DFT results

The (001) surface of Ti3SnO8 in Pm was studied in r²SCAN, where its E_surf equals 0.7 J m⁻².
Within r2SCAN+rVV10, a (100) slab of CsLaCuTe3 in Cmcm, orthorhombic is found to have an E_surf of 0.5 J m⁻².
Within r2SCAN+rVV10, the (103) surface of Sn2Se3 in Pnma is found to have an E_surf of 0.3 J m⁻².
Within r²SCAN, a (103) slab of Pd3PtAl4 in I4/mmm, tetragonal is found to have an E_surf of 1.5 J m⁻².
Within r²SCAN, a (110) slab of MnGe3O8 in Cmmm, orthorhombic is found to have an E_surf of 1.2 J m⁻².
The (10-11) surface of Sc3Au3SnGe2 in P3m1 was studied in r²SCAN (remark: may be polar), where its E_surf equals 1.4 J m⁻².
Within r2SCAN+rVV10, the (10-10) surface of TiMo2 in P-3m1 is found to have an E_surf of 3.2 J m⁻².
The (0001) surface of CsNaGd2S4 in R-3m was studied in r2SCAN+rVV10 (remark: may be polar), where its E_surf equals 1.4 J m⁻².
A (110) slab of Ta3Mo4Re2Fe in P4/mmm, tetragonal was studied in r²SCAN, where its E_surf equals 3.0 J m⁻².
Within r2SCAN+rVV10, a (001) slab of Cs2TlSb3As4 in P212121, orthorhombic is found to have an E_surf of 0.2 J m⁻².
A (110) slab of Ta2GeSi3 in P4mm, tetragonal was studied in r²SCAN, where its E_surf equals 2.1 J m⁻².
Within r²SCAN, a (110) slab of protoenstatite (MgSiO3) is found to have an E_surf of 1.1 J m⁻².